orthorhombic C13H9MnNO5 (space group Imma, No. 74) by hybrid DFT (HSE06) => computed least direct gap 2.95 eV
CsAcMo2O8 (space group P-3m1) by hybrid DFT (HSE06) => computed least direct gap 5.84 eV, computed band gap with spin-orbit coupling 5.76 eV, computed least direct gap with spin-orbit coupling 5.76 eV